Simulation summary

1. MgAlO(PO4) in P21/c: r²SCAN mean phonon frequency ⟨ω⟩ for Mg atoms 322 cm-1, mean phonon frequency ⟨ω⟩ for Al atoms 492 cm-1, mean phonon frequency ⟨ω⟩ for P atoms 663 cm-1, mean phonon frequency ⟨ω⟩ for O atoms 527 cm-1
2. CdSiAsP in Cc: r²SCAN mean onsite force constant of the cadmium atoms 93 N/m, mean onsite force constant of the silicon atoms 218 N/m, mean onsite force constant of the arsenic atoms 173 N/m, mean onsite force constant of the phosphorus atoms 186 N/m